DFT results

Compound & Space group & System & Theory & Remark & Result \\
\hline
ordered Hf$_{0.5}$Zr$_{0.5}$O$_{2}$ & #7 & (Si$_{\mathrm{Hf}}$–H$_{\mathrm{i}}$) defect complex, polar orthorhombic phase, Hf and Zr in alternate (001) planes, charge 0, spin 1/2, about C1 symmetry, nucleus: H with 1 O at 1.00 Å, part of the defect, 1.89 Å from the atom with the most spin & r2SCAN on HSE06 geometries & this charge is never the stable one & isotropic hyperfine constant a of the ¹H nucleus 5.09 MHz; T(¹H) (A∥ = A$_{iso}$ + 2T) 36.4 MHz; local spin population from Voronoi analysis 0.219 electrons \\
cubic Y2O3 & Ia-3 & interstitial H next to interstitial H, charge +1, spin 1/2, about C1 symmetry, nucleus: H with 6 O at 2.33 to 2.59 Å and 4 Y at 2.40 to 2.46 Å, part of the defect and with the most spin & PBEsol on HSE06 geometries & this charge is never the stable one & isotropic hyperfine constant a of the ¹H nucleus 873 MHz; T(¹H) (A∥ = A$_{iso}$ + 2T) 0.65 MHz; local spin population from Voronoi analysis 0.500 electrons \\
2H-aluminum nitride & - & (Hf$_{\mathrm{Al}}$–H$_{\mathrm{i}}$) defect complex, charge -1, spin 1/2, about C1 symmetry, nucleus: H with 2 Al at 1.80 to 1.81 Å and 1 Hf at 1.86 Å, part of the defect, 1.86 Å from the atom with the most spin & HSE06 & - & isotropic hyperfine constant a of the ¹H nucleus -2.95 MHz; T(¹H) (A∥ = A$_{iso}$ + 2T) 2.79 MHz; local spin population from Voronoi analysis 0.004 electrons; spin-up minus spin-down s occupation in the atom's PAW sphere -0.001 electrons \\
ZrSiO4 & I41/amd & Al on Si's site next to interstitial H, charge +1, spin 1/2, about C1 symmetry, nucleus: H with 1 O at 0.98 Å and 1 Zr at 2.53 Å, part of the defect, 2.53 Å from the atom with the most spin & HSE06 & - & isotropic hyperfine constant a of the ¹H nucleus 0.46 MHz; T(¹H) (A∥ = A$_{iso}$ + 2T) 3.78 MHz; local spin population from Voronoi analysis 0.000 electrons \\
h-boron nitride & - & (O$_{\mathrm{N}}$–H$_{\mathrm{i}}$) defect complex, at the measured lattice, charge +1, spin 1/2, about Cs symmetry, nucleus: H with 1 B at 1.35 Å, part of the defect and with the most spin & PBEsol on HSE06 geometries & - & isotropic hyperfine constant a of the ¹H nucleus 630 MHz; T(¹H) (A∥ = A$_{iso}$ + 2T) 11.8 MHz; local spin population from Voronoi analysis 0.305 electrons \\
theta-alumina & - & (F$_{\mathrm{O}}$–H$_{\mathrm{i}}$) defect complex, charge +1, spin 1/2, on the O site with 3 Al at a mean 1.83 Å, about C1 symmetry, nucleus: H with 1 O at 1.44 Å, part of the defect and with the most spin & HSE06 & this charge is never the stable one & isotropic hyperfine constant a of the ¹H nucleus 787 MHz; T(¹H) (A∥ = A$_{iso}$ + 2T) 11.6 MHz; local spin population from Voronoi analysis 0.505 electrons; spin-up minus spin-down s occupation in the atom's PAW sphere 0.205 electrons; p-projected spin magnetization within the atom's PAW sphere 0.010 electrons \\